Simulation summary

InAlP2 (Pmn2_1, no. 31) by r2SCAN (remark: doubtful: the result may have an error that comes from the set-up or the analysis) -> mean first-shell distance at the P site 2.428 Å
Sr2CP2ClBr (Cm, no. 8) by HSE06 -> mean first-shell distance at the P site 1.635 Å